Calculated properties

Formula  Symmetry  Case  Theory  Result
Hf6Ga2N  P-3m1  -  r2SCAN+D3(BJ)  N(E) within ~0.4 eV of EF 0.726 states/eV per atom
Ba2LaHfO6  C2/m  -  TM  N(E) within ~0.4 eV of EF 0.915 states/eV per atom
Ca3Al4Sn2  P31m  Mg substituting for Sn, 1 in 6  r2SCAN+SOC  N(E) within ~0.4 eV of EF 0.354 states/eV per atom
ordered Sn0.4Ge0.6  Cm  Si_{Sn} (next to 3 Ge and 1 Sn), substituted fraction x = 1/12  HSE06  N(E) within ~0.4 eV of EF 0.029 states/eV per atom
Zr3TiMo2N6  P-1  neutral Mo-on-Zr antisite (site 2 of 2), 36-atom cell  r²SCAN  N(E) within ~0.4 eV of EF 0.379 states/eV per atom
Ni5Sn  R32  -  r²SCAN  N(E) within ~0.4 eV of EF 1.121 states/eV per atom; spin polarization around the Fermi energy -48.72 %; largest atomic spin magnetic moment 0.532 Bohr magnetons
ordered In1.5Ga0.5AlN2P  C2  -  mBEEF  N(E) within ~0.4 eV of EF 0.062 states/eV per atom
Y3Rh2NiIn3  P31m  -  HSE06  N(E) within ~0.4 eV of EF 0.514 states/eV per atom
V2TiMoS8  Pmm2  P_{S} (next to 2 Mo and 1 V), doped with 12.5% phosphorus  LDA  N(E) within ~0.4 eV of EF 0.558 states/eV per atom; spin polarization around the Fermi energy -0.74 %; total spin moment ms of the cell 0.221 Bohr magnetons; largest atomic spin magnetic moment 0.131 Bohr magnetons
ScZrIr2  P4/mmm  -  optB88-vdW  N(E) within ~0.4 eV of EF 0.638 states/eV per atom
TiMoS2Te2  P-6m2  neutral V_{S}, supercell of 24 atoms  rev-vdW-DF2  N(E) within ~0.4 eV of EF 0.508 states/eV per atom; total spin moment ms of the cell 0.005 Bohr magnetons; largest atomic spin magnetic moment 0.001 Bohr magnetons
Zr3O  P6322  Cl substituting for O, 1 in 6  r²SCAN  N(E) within ~0.4 eV of EF 0.642 states/eV per atom
MnAu14Ge  Amm2  -  r²SCAN  N(E) within ~0.4 eV of EF 0.338 states/eV per atom; spin polarization around the Fermi energy -3.89 %; largest atomic spin magnetic moment 4.370 Bohr magnetons
pentacopper silicide (Cu5Si)  Cm  neutral Si_{Cu} (site 3 of 5), supercell of 36 atoms  PBEsol  N(E) within ~0.4 eV of EF 0.294 states/eV per atom
PtCoO2  R-3m  As substituting for Co, 1 in 7  r²SCAN  N(E) within ~0.4 eV of EF 0.451 states/eV per atom
LaYRu2Si2  P4mm  Sr_{La}, doped with 12.5% strontium  MGGAC  N(E) within ~0.4 eV of EF 0.588 states/eV per atom
Ni2B  I4/mcm  Fe substituting for Ni, 1 in 16  LDA  N(E) within ~0.4 eV of EF 0.685 states/eV per atom; spin polarization around the Fermi energy -8.75 %; total spin moment ms of the cell 2.18 Bohr magnetons; largest atomic spin magnetic moment 1.618 Bohr magnetons
Sc4Ru3Pd  P4/mmm  -  r2SCAN+SOC  N(E) within ~0.4 eV of EF 0.543 states/eV per atom
TaIrSi  Pnma  V substituting for Ta, 1 in 8  LDA  N(E) within ~0.4 eV of EF 0.391 states/eV per atom
Au4InPbSb2  Fmmm  -  BEEF-vdW  N(E) within ~0.4 eV of EF 0.438 states/eV per atom
MgScZn3  P21/m  -  HSE06  N(E) within ~0.4 eV of EF 0.380 states/eV per atom
MgTi3C  Pm-3m  -  PBEsol  N(E) within ~0.4 eV of EF 0.647 states/eV per atom
CaLaIr  Pnma  Hf_{Ca}, substituted fraction x = 1/8  r²SCAN  N(E) within ~0.4 eV of EF 0.649 states/eV per atom
Fe6ZnInN2  Fm-3m  -  HSE06  N(E) within ~0.4 eV of EF 0.276 states/eV per atom; spin polarization around the Fermi energy -64.22 %; largest atomic spin magnetic moment 2.420 Bohr magnetons
TaNb3W2C3  P3m1  -  r2SCAN+SOC  N(E) within ~0.4 eV of EF 0.362 states/eV per atom
Ti2ZnN MAX phase  -  B_{N}, substituted fraction x = 1/8  r2SCAN+SOC  N(E) within ~0.4 eV of EF 0.517 states/eV per atom
Pt9ZnIn2  P4/mmm  Au_{Pt} (site 1 of 4), substituted fraction x = 1/18  optB88-vdW  N(E) within ~0.4 eV of EF 0.700 states/eV per atom
Sr2Pt4AlSi3  P-4m2  neutral V_{Pt} (site 3 of 3), supercell of 30 atoms  mBEEF  N(E) within ~0.4 eV of EF 0.424 states/eV per atom
BaSr2Mg  P4mm  -  optB88-vdW  N(E) within ~0.4 eV of EF 1.236 states/eV per atom
chrome carbide (Cr3C2)  Cmcm  -  PBEsol  N(E) within ~0.4 eV of EF 0.754 states/eV per atom
Fe9Co2Pt  P4/mmm  neutral V_{Fe} (next to 4 Co and 10 Fe), supercell of 24 atoms  SCAN+rVV10  N(E) within ~0.4 eV of EF 0.559 states/eV per atom; spin polarization around the Fermi energy -51.77 %; total spin moment ms of the cell 56.04 Bohr magnetons; largest atomic spin magnetic moment 2.958 Bohr magnetons
CaRhZn  Pnma  -  vdW-DF3-opt1  N(E) within ~0.4 eV of EF 0.435 states/eV per atom